Formula & Symmetry & Theory & Result \\
\hline
monoclinic WTlOCl$_{4}$ & No. 12 & r²SCAN+U+rVV10 & highest spin moment in any atom-centred sphere 0.42 μ_B \\
tetragonal Sr$_{2}$Ba$_{2}$Sb$_{2}$O & No. 139 & r²SCAN+rVV10 & formation energy per atom -1.88 eV/atom \\
monoclinic BeBrF & No. 14 & r²SCAN+rVV10 & formation energy per atom -2.32 eV/atom \\
triclinic GaC$_{4}$N$_{2}$H$_{4}$I$_{3}$ & No. 2 & r²SCAN+rVV10 & hole band mass in a direction inclined at 8° to [100] 0.97 m_e; effective hole mass along a direction tilted 18° from the c axis 5.5 m_e \\
orthorhombic Sn$_{3}$NiMg & No. 65 & r2SCAN & total DOS at the Fermi energy calculated with SOC 0.32 per eV per atom \\
tetragonal AuIr$_{2}$Hf$_{2}$ & No. 127 & r2SCAN & average interband ε₂ between 800 and 2500 nm 40 \\
orthorhombic CdV$_{2}$O$_{10}$P$_{2}$ & No. 43 & HSE06 & calculated E$_{g}$ (direct) 3.25 eV \\
Cu3Ag & R-3m & r2SCAN & unscreened Drude ħω_p 8.86 eV; lowest of the three principal unscreened plasma energies 8.73 eV; Q$_{LSP}$ (−ε′/ε″) at 633 nm 1.7; solar energy absorption of an opaque layer 19 %; VLT (10 nm film) 44 %; spectral extent of optical hyperbolicity 0.00 eV \\